Simulation summary

monoclinic ordered KSi0.5Ge0.5H3 (space group Pm) by SCAN+rVV10 → conduction-band effective mass 0.70 mₑ